Simulation summary

Compound; Symmetry; System; Functional; E_vac − E_CBM [eV]
AlBN2; -; Ge substituting for B in a sheet, 1 in 8; RPBE; 2.58
BeZn₂SSe₂; P3m1; (112̄0) facet, 5.7 Å film; DFT (r2SCAN); 3.62